Simulation summary

Crystal; Case; Functional; Remark; Result
amorphous In-Ga-O with In:Ga = 3:1; "O atom (bonded to 4 In; 3.49 Å from the defect) at interstitial H (charge +1; as a hydroxyl; nearest metals Ga at 2.4 Å, In at 2.5 Å, Ga at 2.5 Å, In at 2.5 Å and In at 2.6 Å)"; LAK on r²SCAN geometries; "such values missed their lab check; a learned potential made the glass; the structure isn't a minimum in HSE06"; oxygen-17 quadrupolar coupling C_Q 1.73 MHz
amorphous indium gallium zinc oxide with an atomic ratio of In:Ga:Zn = 1:1:4; "O atom (bonded to 1 In, 1 Ga and 1 Zn; 3.77 Å from the defect) at an O vacancy (charge +2; the missing O was bonded to 1 In, 1 Ga and 1 Zn; nearest metals Ga at 1.9 Å, In at 2.1 Å, Zn at 2.3 Å, Zn at 3.2 Å and Zn at 3.3 Å)"; LAK on r²SCAN geometries; "such values missed their lab check; a learned potential made the glass; includes a lasting rearrangement of the glass"; oxygen-17 quadrupolar coupling C_Q 5.18 MHz
amorphous indium gallium zinc oxide with an atomic ratio of In:Ga:Zn = 2:1:1; "O atom (bonded to 2 In and 1 Ga; 3.77 Å from the defect) at interstitial H (charge -1; as a hydroxyl; nearest metals Ga at 2.4 Å, In at 2.5 Å, In at 2.6 Å, Zn at 2.7 Å and In at 3.0 Å)"; HSE06 on r²SCAN geometries; "such values missed their lab check; a learned potential made the glass; it may ionize in a larger cell; metals trap two of the electrons, and in HSE06 such forms are almost never as stable as charge +1"; oxygen-17 quadrupolar coupling C_Q 4.30 MHz
amorphous InGaZnO4 of low density (5.24 g/cm³); "O atom (bonded to 2 Ga and 2 Zn; to 1 Ga and 2 Zn without the defect; 3.82 Å from the defect) at an O vacancy (charge +2; the missing O was bonded to 1 In, 2 Ga and 1 Zn; nearest metals Ga at 1.9 Å, Ga at 2.0 Å, Zn at 2.1 Å, In at 2.5 Å and Zn at 3.7 Å)"; r2SCAN; "such values missed their lab check; a learned potential made the glass; includes a lasting rearrangement of the glass; the sign means little, as η is near 1"; "oxygen-17 quadrupolar coupling C_Q 1.80 MHz; electric field gradient asymmetry parameter 0.92"
amorphous In-Ga-Zn oxide (In:Ga:Zn = 1:2:1); "O atom (bonded to 1 In, 1 Ga and 1 Zn; 3.49 Å from the defect) at interstitial H (charge -1; as a hydroxyl; nearest metals Ga at 2.5 Å, Ga at 2.6 Å, Zn at 2.6 Å, In at 2.8 Å and Ga at 2.8 Å)"; LAK on r²SCAN geometries; "such values missed their lab check; a learned potential made the glass; it may ionize in a larger cell; metals trap two of the electrons, and in HSE06 such forms are almost never as stable as charge +1"; oxygen-17 quadrupolar coupling C_Q 5.00 MHz
amorphous In-Ga-Zn oxide (In:Ga:Zn = 1:3:2); "O atom (bonded to 2 In and 2 Ga; 3.92 Å from the defect) at an O vacancy (charge 0; the missing O was bonded to 1 In, 1 Ga and 1 Zn; nearest metals Zn at 1.5 Å, Ga at 1.6 Å, In at 2.5 Å, Ga at 3.1 Å and Ga at 3.1 Å)"; HSE06 on r²SCAN geometries; "such values missed their lab check; a learned potential made the glass; the sign means little, as η is near 1"; oxygen-17 quadrupolar coupling C_Q 3.51 MHz
amorphous In-Ga-Zn oxide (In:Ga:Zn = 3:2:1); "O atom (bonded to 2 In and 1 Ga; 2.77 Å from the defect) at interstitial H (charge -1; as H on metal; nearest metals Zn at 1.8 Å, In at 1.9 Å, Ga at 2.9 Å, Zn at 3.1 Å and In at 3.1 Å)"; r2SCAN; "such values missed their lab check; a learned potential made the glass; usually not the lowest form at this charge"; "oxygen-17 quadrupolar coupling C_Q 5.03 MHz; electric field gradient asymmetry parameter 0.34"
amorphous Ga-Zn-O with Ga:Zn = 1:5; "O atom (bonded to 1 Ga and 3 Zn; 3.00 Å from the defect) at interstitial H (charge -1; as H on metal; nearest metals Zn at 1.6 Å, Zn at 1.8 Å, Zn at 1.9 Å, Zn at 3.3 Å and Zn at 3.4 Å)"; LAK on r²SCAN geometries; "such values missed their lab check; a learned potential made the glass; usually not the lowest form at this charge"; oxygen-17 quadrupolar coupling C_Q -2.73 MHz
amorphous indium gallium zinc oxide with an atomic ratio of In:Ga:Zn = 4:2:3; "O atom (bonded to 2 In, 1 Ga and 1 Zn; 3.61 Å from the defect) at an O vacancy holding one H (charge +1; as H on metal; the missing O was bonded to 1 In, 1 Ga and 2 Zn; nearest metals Zn at 1.8 Å, Zn at 2.1 Å, In at 2.5 Å, Ga at 2.9 Å and Zn at 3.4 Å)"; LAK on r²SCAN geometries; "such values missed their lab check; a learned potential made the glass"; oxygen-17 quadrupolar coupling C_Q -2.56 MHz
amorphous indium gallium zinc oxide with an atomic ratio of In:Ga:Zn = 5:1:6; "O atom (bonded to 1 In and 3 Zn; 3.74 Å from the defect) at interstitial H (charge -1; as H on metal; nearest metals Zn at 1.6 Å, In at 2.0 Å, Zn at 3.0 Å, Ga at 3.1 Å and Zn at 3.2 Å)"; HSE06 on r²SCAN geometries; "such values missed their lab check; a learned potential made the glass; usually not the lowest form at this charge"; oxygen-17 quadrupolar coupling C_Q -2.94 MHz
amorphous In-Ga-O with In:Ga = 1:5; "O atom (bonded to 1 In and 2 Ga; 3.10 Å from the defect) at an O vacancy holding one H (charge +1; as H on metal; the missing O was bonded to 3 Ga; nearest metals Ga at 1.8 Å, Ga at 2.2 Å, Ga at 2.3 Å, Ga at 2.8 Å and Ga at 3.4 Å)"; HSE06 on r²SCAN geometries; "such values missed their lab check; a learned potential made the glass"; oxygen-17 quadrupolar coupling C_Q 5.61 MHz
amorphous In-Ga-Zn oxide (In:Ga:Zn = 10:1:1); "O atom (bonded to 3 In and 1 Zn; 3.13 Å from the defect) at interstitial H (charge +1; as a hydroxyl; nearest metals In at 2.6 Å, In at 2.6 Å, In at 3.0 Å, In at 3.1 Å and In at 3.2 Å)"; LAK on r²SCAN geometries; "such values missed their lab check; a learned potential made the glass; includes a lasting rearrangement of the glass"; oxygen-17 quadrupolar coupling C_Q 2.07 MHz
amorphous In-Ga oxide (In:Ga = 1:1); "O atom (bonded to 2 In and 1 Ga; 2.88 Å from the defect) at interstitial H (charge -1; as H on metal; nearest metals In at 1.8 Å, Ga at 2.7 Å, In at 2.8 Å, Ga at 2.9 Å and Ga at 3.1 Å)"; HSE06 on r²SCAN geometries; "such values missed their lab check; a learned potential made the glass; usually not the lowest form at this charge"; oxygen-17 quadrupolar coupling C_Q 6.03 MHz
amorphous In-Ga-Zn oxide (In:Ga:Zn = 5:1:3); O atom (bonded to 3 In at 2.05 to 2.12 Å), defect-free, quenched sample 3; r²SCAN with semicore states; "such values missed their lab check; a learned potential made the glass"; oxygen-17 quadrupolar coupling C_Q 4.57 MHz
amorphous In-Ga-O with In:Ga = 1:2; "O atom (bonded to 2 In and 2 Ga; 3.28 Å from the defect) at interstitial H (charge -1; as a hydroxyl; nearest metals Ga at 2.4 Å, In at 2.5 Å, In at 2.8 Å, Ga at 2.9 Å and Ga at 3.0 Å)"; LAK on r²SCAN geometries; "such values missed their lab check; a learned potential made the glass; it may ionize in a larger cell; metals trap two of the electrons, and in HSE06 such forms are almost never as stable as charge +1"; oxygen-17 quadrupolar coupling C_Q 1.52 MHz
amorphous form of In2O3; O atom (bonded to 4 In at 2.08 to 2.36 Å), undefected host, quenched structure no. 2; r2SCAN; "such values missed their lab check; a learned potential made the glass"; "oxygen-17 quadrupolar coupling C_Q 2.50 MHz; electric field gradient asymmetry parameter 0.63"
amorphous indium gallium zinc oxide with an atomic ratio of In:Ga:Zn = 3:1:2; "O atom (neighbours Ga at 1.83 Å (which has 4 O), Ga at 2.02 Å (4 O), Zn at 2.12 Å (4 O), In at 2.14 Å (5 O); 1.69 Å from the defect) at an O vacancy (charge +2; the missing O was bonded to 1 In, 1 Ga and 2 Zn; nearest metals Ga at 1.9 Å, In at 2.4 Å, Zn at 2.4 Å, Zn at 2.9 Å and Zn at 3.0 Å)"; HSE06 on r²SCAN geometries; "such values missed their lab check; a learned potential made the glass; includes a lasting rearrangement of the glass; the sign means little, as η is near 1"; "oxygen-17 quadrupolar coupling C_Q -2.69 MHz; electric field gradient asymmetry parameter 0.92"
amorphous indium gallium zinc oxide with an atomic ratio of In:Ga:Zn = 3:1:1; O atom (bonded to 3 In and 1 Ga at 1.87 to 2.51 Å), undefected host, quenched structure no. 2; LAK on r²SCAN geometries; "such values missed their lab check; a learned potential made the glass"; oxygen-17 quadrupolar coupling C_Q 3.07 MHz
amorphous In-Ga-Zn oxide (In:Ga:Zn = 2:2:1); O atom (bonded to 1 Ga and 2 Zn at 1.86 to 1.97 Å), defect-free, quenched sample 5; HSE06 on r²SCAN geometries; "such values missed their lab check; a learned potential made the glass"; oxygen-17 quadrupolar coupling C_Q 3.01 MHz
amorphous In-Ga-Zn oxide (In:Ga:Zn = 4:1:1); O atom (bonded to 3 In and 1 Zn at 2.06 to 2.39 Å), defect-free, quenched sample 2; HSE06 on r²SCAN geometries; "such values missed their lab check; a learned potential made the glass"; oxygen-17 quadrupolar coupling C_Q 3.31 MHz
amorphous indium gallium zinc oxide with an atomic ratio of In:Ga:Zn = 1:3:6; "O atom (bonded to 1 Ga and 3 Zn; 2.85 Å from the defect) at interstitial H (charge -1; as H on metal; nearest metals Zn at 1.6 Å, Zn at 1.7 Å, Zn at 2.7 Å, Zn at 3.0 Å and Zn at 3.0 Å)"; HSE06 on r²SCAN geometries; "such values missed their lab check; a learned potential made the glass; usually not the lowest form at this charge; the sign means little, as η is near 1"; oxygen-17 quadrupolar coupling C_Q -1.89 MHz
amorphous In-Zn-O with In:Zn = 1:3; "O atom (bonded to 2 In and 2 Zn; 3.56 Å from the defect) at interstitial H (charge -1; as a hydroxyl; nearest metals Zn at 2.2 Å, Zn at 2.3 Å, Zn at 2.4 Å, Zn at 2.6 Å and In at 2.8 Å)"; HSE06 on r²SCAN geometries; "such values missed their lab check; a learned potential made the glass; it may ionize in a larger cell; metals trap two of the electrons, and in HSE06 such forms are almost never as stable as charge +1"; oxygen-17 quadrupolar coupling C_Q 2.57 MHz
amorphous In-Zn-O with In:Zn = 1:5; "O atom (bonded to 1 In and 3 Zn; 3.42 Å from the defect) at interstitial H (charge +1; as a hydroxyl; nearest metals Zn at 2.4 Å, Zn at 2.4 Å, Zn at 2.6 Å, Zn at 2.7 Å and Zn at 2.7 Å)"; LAK on r²SCAN geometries; "such values missed their lab check; a learned potential made the glass"; oxygen-17 quadrupolar coupling C_Q -1.42 MHz